Formula & Case & Functional & Remark & Result \\
\hline
Al2O3 on As-terminated In0.5Ga0.5As(001) & regular As-As bond with added F (charge -1; 0.2 Å into the In0.5Ga0.5As from the interface; nearest its centre are F at 2.2 Å, Ga at 3.1 Å and Al at 3.3 Å) in a stack & PBEsol on HSE06 geometries & atoms' shifts narrowly missed their lab check; one small model of the interface; the alloy is an ordered stand-in; the passivant doesn't stay bonded at the defect & initial-state O 1s binding-energy shift caused by the defect (one atom 4.9 Å from the defect's centre) -0.93 eV; initial-state O 1s binding-energy shift caused by the defect (one atom 5.0 Å from the defect's centre) -0.82 eV; initial-state As 3d binding-energy shift caused by the defect (one atom 5.0 Å from the defect's centre) 0.74 eV; initial-state As 3d binding-energy shift caused by the defect (one atom 5.1 Å from the defect's centre) -0.14 eV; initial-state O 1s binding-energy shift caused by the defect (one atom 5.3 Å from the defect's centre) -1.09 eV; initial-state In 3d binding-energy shift caused by the defect (one atom 6.1 Å from the defect's centre) -0.12 eV \\
SiO₂/Si(111) stack & O dangling bond (backed by one Si) (charge +1; 4.2 Å into the amorphous SiO2 from the interface; nearest its centre are O at 0.0 Å, Si at 1.6 Å and Si at 1.6 Å) in a stack & PBEsol on HSE06 geometries & atoms' shifts narrowly missed their lab check; one small model of the interface; atoms move off their sites; the defect has rebonded away from its first site & initial-state O 1s binding-energy shift caused by the defect (one atom 2.8 Å from the defect's centre) 0.34 eV; initial-state O 1s binding-energy shift caused by the defect (one atom 3.3 Å from the defect's centre) 0.12 eV; initial-state Si 2p binding-energy shift caused by the defect (one atom 3.4 Å from the defect's centre) 0.09 eV; initial-state Si 2p binding-energy shift caused by the defect (one atom 3.7 Å from the defect's centre) 0.17 eV; initial-state O 1s binding-energy shift caused by the defect (one atom 3.8 Å from the defect's centre) 0.06 eV; initial-state O 1s binding-energy shift caused by the defect (one atom 3.9 Å from the defect's centre, the lower in value of 2 sorts there) 0.08 eV \\
orthorhombic Hf0.5Zr0.5O2(100) on amorphous SiO2 & O vacancy with added N (charge -1; 0.3 Å into the orthorhombic Hf0.5Zr0.5O2 from the interface; nearest its centre are N at 0.0 Å, Si at 1.6 Å and Hf at 2.0 Å) in a stack & PBEsol on HSE06 geometries & atoms' shifts narrowly missed their lab check; one small model of the interface; the alloy is an ordered stand-in & initial-state O 1s binding-energy shift caused by the defect (one atom 2.7 Å from the defect's centre, the lower in value of 2 sorts there) -0.51 eV; initial-state O 1s binding-energy shift caused by the defect (one atom 2.7 Å from the defect's centre, the higher in value of 2 sorts there) -0.36 eV; initial-state O 1s binding-energy shift caused by the defect (one atom 3.0 Å from the defect's centre) -0.22 eV; initial-state O 1s binding-energy shift caused by the defect (one atom 3.1 Å from the defect's centre) -0.25 eV; initial-state O 1s binding-energy shift caused by the defect (one atom 3.2 Å from the defect's centre, the lower in value of 2 sorts there) -0.36 eV; initial-state O 1s binding-energy shift caused by the defect (one atom 3.2 Å from the defect's centre, the higher in value of 2 sorts there) -0.26 eV \\
1L MoS₂ covered by amorphous HfO₂ & interstitial H (charge +1; 5.4 Å into the amorphous HfO2 from the interface; nearest its centre are H at 0.0 Å, O at 1.0 Å and O at 1.7 Å) in a stack & PBEsol on HSE06+D3(BJ) geometries & atoms' shifts narrowly missed their lab check; one small model of the interface & initial-state O 1s binding-energy shift caused by the defect (one atom 3.3 Å from the defect's centre) 0.18 eV; initial-state O 1s binding-energy shift caused by the defect (one atom 3.4 Å from the defect's centre, the lower in value of 2 sorts there) 0.16 eV; initial-state O 1s binding-energy shift caused by the defect (one atom 3.4 Å from the defect's centre, the higher in value of 2 sorts there) 0.40 eV \\
amorphous Al₂O₃ on an amorphous SiO₂ substrate & O vacancy with added 2 H (charge 0; 1.3 Å into the amorphous Al2O3 from the interface; nearest its centre are H at 0.8 Å, H at 1.2 Å and Al at 1.5 Å) in a stack & PBEsol on HSE06 geometries & atoms' shifts narrowly missed their lab check; one small model of the interface & initial-state O 1s binding-energy shift caused by the defect (one atom 3.2 Å from the defect's centre, the higher in value of 2 sorts there) 0.03 eV; initial-state O 1s binding-energy shift caused by the defect (one atom 3.4 Å from the defect's centre) 0.19 eV; initial-state O 1s binding-energy shift caused by the defect (one atom 3.5 Å from the defect's centre, the lower in value of 2 sorts there) 0.00 eV; initial-state O 1s binding-energy shift caused by the defect (one atom 3.5 Å from the defect's centre, the higher in value of 2 sorts there) 0.07 eV; initial-state O 1s binding-energy shift caused by the defect (one atom 3.6 Å from the defect's centre) -0.55 eV; initial-state Al 2p binding-energy shift caused by the defect (one atom 3.8 Å from the defect's centre) -0.26 eV \\
HfSiO4 on Si(001) & O vacancy (charge 0; 2.8 Å into the amorphous HfSiO4 from the interface; nearest its centre are O at 1.2 Å, Hf at 2.0 Å and O at 2.7 Å) in a stack & PBEsol on HSE06 geometries & atoms' shifts narrowly missed their lab check; one small model of the interface; includes a wider rearrangement of the stack; atoms move off their sites & initial-state O 1s binding-energy shift caused by the defect (one atom 1.2 Å from the defect's centre) -0.52 eV; initial-state Hf 4f binding-energy shift caused by the defect (one atom 2.0 Å from the defect's centre) -0.24 eV; initial-state O 1s binding-energy shift caused by the defect (one atom 2.7 Å from the defect's centre, the lower in value of 2 sorts there) -0.23 eV; initial-state O 1s binding-energy shift caused by the defect (one atom 2.7 Å from the defect's centre, the higher in value of 2 sorts there) -0.01 eV; initial-state Hf 4f binding-energy shift caused by the defect (one atom 3.0 Å from the defect's centre) -0.84 eV; initial-state O 1s binding-energy shift caused by the defect (one atom 3.0 Å from the defect's centre) 0.09 eV \\
amorphous Al₂O₃ on an amorphous InGaZnO₄ substrate & O vacancy with added 2 Cl (charge +2; 1.2 Å into the amorphous InGaZnO4 from the interface; nearest its centre are Cl at 1.0 Å, Cl at 2.0 Å and O at 2.0 Å) in a stack & PBEsol on HSE06 geometries & atoms' shifts narrowly missed their lab check; one small model of the interface; includes a wider rearrangement of the stack & initial-state O 1s binding-energy shift caused by the defect (mean over 2 atoms 3.8 Å from the defect's centre) 0.19 eV; initial-state Al 2p binding-energy shift caused by the defect (one atom 4.0 Å from the defect's centre) 0.03 eV; initial-state O 1s binding-energy shift caused by the defect (one atom 4.1 Å from the defect's centre) 0.11 eV; initial-state In 3d binding-energy shift caused by the defect (one atom 4.2 Å from the defect's centre) 0.46 eV; initial-state Zn 2p binding-energy shift caused by the defect (one atom 4.9 Å from the defect's centre) 0.21 eV; initial-state O 1s binding-energy shift caused by the defect (one atom 4.9 Å from the defect's centre) 0.02 eV \\
amorphous HfO₂ on an amorphous Al₂O₃ substrate & interstitial H (charge -1; 3.5 Å into the amorphous HfO2 from the interface; nearest its centre are H at 0.0 Å, Hf at 1.9 Å and Hf at 2.0 Å) in a stack & PBEsol on HSE06 geometries & atoms' shifts narrowly missed their lab check; one small model of the interface; includes a wider rearrangement of the stack & initial-state O 1s binding-energy shift caused by the defect (one atom 2.6 Å from the defect's centre) 0.04 eV; initial-state O 1s binding-energy shift caused by the defect (one atom 2.8 Å from the defect's centre) -0.09 eV; initial-state Hf 4f binding-energy shift caused by the defect (one atom 3.2 Å from the defect's centre) -0.09 eV; initial-state O 1s binding-energy shift caused by the defect (one atom 3.2 Å from the defect's centre) -0.04 eV; initial-state Hf 4f binding-energy shift caused by the defect (one atom 3.3 Å from the defect's centre) -0.11 eV; initial-state O 1s binding-energy shift caused by the defect (one atom 3.3 Å from the defect's centre) -0.08 eV \\
amorphous Al2O3 between Mo(110) electrodes with 6.2 more O per nm² & interstitial Cl (2.2 Å into the amorphous Al2O3 from the electrode's outer plane; nearest its centre are Cl at 0.0 Å, Al at 2.2 Å and Mo at 2.5 Å) in a stack & PBEsol on r2SCAN geometries & atoms' shifts narrowly missed their lab check; one small model of the interface; the stack has a lower, rebuilt form; includes a wider rearrangement of the stack & initial-state O 1s binding-energy shift caused by the defect (one atom 2.8 Å from the defect's centre, the higher in value of 2 sorts there) -0.04 eV; initial-state O 1s binding-energy shift caused by the defect (one atom 2.9 Å from the defect's centre) -0.31 eV; initial-state Al 2p binding-energy shift caused by the defect (one atom 2.9 Å from the defect's centre) -0.18 eV; initial-state O 1s binding-energy shift caused by the defect (one atom 3.0 Å from the defect's centre, the lower in value of 2 sorts there) -0.18 eV; initial-state O 1s binding-energy shift caused by the defect (one atom 3.0 Å from the defect's centre, the higher in value of 2 sorts there) 0.00 eV; initial-state Mo 3d binding-energy shift caused by the defect (one atom 3.1 Å from the defect's centre) -0.14 eV \\
HfO₂/Si(001) stack & Si dangling bond (backed by three Si) with N in place of the Si (charge 0; 1.0 Å into the Si from the interface; nearest its centre are N at 0.0 Å, Si at 1.8 Å and Si at 1.8 Å) in a stack & PBEsol on HSE06 geometries & atoms' shifts narrowly missed their lab check; one small model of the interface & initial-state O 1s binding-energy shift caused by the defect (one atom 4.3 Å from the defect's centre) 0.03 eV \\
Pt(111)-electrode/monoclinic HfO₂(010)/Pt(111)-electrode structure & Si on Hf's site (3.2 Å into the monoclinic HfO2(010) from the electrode's outer plane; nearest its centre are Si at 0.0 Å, O at 1.7 Å and O at 1.7 Å) in a stack & PBEsol on r2SCAN geometries & atoms' shifts narrowly missed their lab check; one small model of the interface; atoms move off their sites & initial-state O 1s binding-energy shift caused by the defect (one atom 1.7 Å from the defect's centre, the 3rd highest in value of 3 sorts there) 0.03 eV; initial-state O 1s binding-energy shift caused by the defect (one atom 1.7 Å from the defect's centre, the 2nd highest in value of 3 sorts there) 0.30 eV; initial-state O 1s binding-energy shift caused by the defect (one atom 1.7 Å from the defect's centre, the highest in value of 3 sorts there) 0.54 eV; initial-state O 1s binding-energy shift caused by the defect (one atom 1.8 Å from the defect's centre, the lower in value of 2 sorts there) 0.43 eV; initial-state O 1s binding-energy shift caused by the defect (one atom 1.8 Å from the defect's centre, the higher in value of 2 sorts there) 1.08 eV; initial-state Hf 4f binding-energy shift caused by the defect (one atom 3.0 Å from the defect's centre) 0.23 eV \\